{"formula": "Li₅Ga₂Al₂ (01-11)", "sg": "P-3m1", "xc": "DFT (PBEsol)", "surface energy [J m-2]": 0.87}
{"formula": "GeSi3", "sg": "Pna21", "case": "(120) surface", "xc": "DFT (r2SCAN)", "surface energy [J m-2]": 1.24}
{"formula": "Lu₂CdO₄ (310)", "sg": "Fd-3m", "xc": "DFT (r2SCAN)", "surface energy [J m-2]": 1.44}
{"formula": "YTa2O6", "sg": "Pmc21", "case": "(210) surface", "xc": "DFT (r2SCAN)", "surface energy [J m-2]": 1.09}
{"formula": "ReB3", "sg": "P-6m2", "case": "(0001) surface", "xc": "DFT (r2SCAN)", "surface energy [J m-2]": 3.18}
{"formula": "Zn₂BeSe₃ (312)", "sg": "Imm2", "xc": "r2SCAN+rVV10", "surface energy [J m-2]": 0.59}
{"formula": "BaCuSbF (114)", "sg": "P4/nmm", "xc": "r2SCAN+rVV10", "surface energy [J m-2]": 0.67}
{"formula": "W₃MoTe₈ (0001)", "sg": "P6₃/mmc", "xc": "r2SCAN+rVV10", "surface energy [J m-2]": 0.20}
{"formula": "Pt₄Zn₃Ga (011)", "sg": "Pmmm", "xc": "r2SCAN+rVV10", "surface energy [J m-2]": 1.58}
{"formula": "gallium antimonate (GaSbO₄)", "sg": "I4₁md", "case": "(310) face", "xc": "DFT (r2SCAN)", "surface energy [J m-2]": 1.53}
{"formula": "Tl₂SiTe₄ (100)", "sg": "P2₁/c", "xc": "r2SCAN+rVV10", "surface energy [J m-2]": 0.18}
{"formula": "Sc₂Ti₂ReIn (001)", "sg": "P4/mmm", "xc": "DFT (PBEsol)", "surface energy [J m-2]": 1.43}
{"formula": "Co2Pd3", "sg": "R-3m", "case": "(01-12) surface", "xc": "DFT (r2SCAN)", "surface energy [J m-2]": 1.60}
{"formula": "Mg2InN", "sg": "P63/mmc", "case": "(0001) surface", "xc": "DFT (r2SCAN)", "surface energy [J m-2]": 0.70}
{"formula": "KNaCu6S4", "sg": "Cm", "case": "(111) surface", "xc": "r2SCAN+rVV10", "surface energy [J m-2]": 0.54}
{"formula": "silica (SiO₂)", "sg": "C2", "case": "(10-1) face", "xc": "DFT (r2SCAN)", "surface energy [J m-2]": 1.96, "experiment": "SiO2 (phase not stated): mean surface energy 0.307 J/m² (silica)"}
{"formula": "Pd₈Zn₉ (001)", "sg": "Immm", "xc": "DFT (r2SCAN)", "surface energy [J m-2]": 1.08}
{"formula": "InGeTe₂ (10-11)", "sg": "R-3m", "xc": "r2SCAN+rVV10", "surface energy [J m-2]": 0.41}
{"formula": "Mn₃Pt (10-12)", "sg": "P6₃/mmc", "xc": "DFT (r2SCAN)", "surface energy [J m-2]": 1.74}
{"formula": "SrS2O6", "sg": "R-3m", "case": "(10-11) surface, another cut", "xc": "DFT (r2SCAN)", "remark": "perhaps lowered by a distortion", "surface energy [J m-2]": 0.80}
{"formula": "V₄SiC₃ (10-12)", "sg": "P6₃/mmc", "xc": "DFT (r2SCAN)", "surface energy [J m-2]": 1.95}
{"formula": "β-silicon triboride (120)", "xc": "DFT (r2SCAN)", "surface energy [J m-2]": 2.15}
{"formula": "SiPF₇ (101)", "sg": "P1", "xc": "r2SCAN+rVV10", "surface energy [J m-2]": 0.11}
{"formula": "CoBO3", "sg": "R-3c", "case": "(01-18) surface, no spin", "xc": "DFT (r2SCAN)", "surface energy [J m-2]": 1.79}